Simulation summary

With PBEsol, we obtain for fluorine grain boundary diffusion in fcc iridium at the Σ9 (221)[11̄0] symmetric tilt GB (remark: the same calculation in r2SCAN missed its lab check) a ΔE_seg (reference: most stable solute site in bulk Ir, negative = segregation favored) of -1.74 eV.